First-principles data

Q: What does DD-RSH-CAM, as a correction to r2SCAN give for the orthorhombic Ga₂AlN₃(100) surface (Cmc2₁)?
A: The E_vac − E_VBM (DD-RSH-CAM, lowest-energy surface) is 7.03 eV and the DD-RSH-CAM electron affinity is 2.43 eV.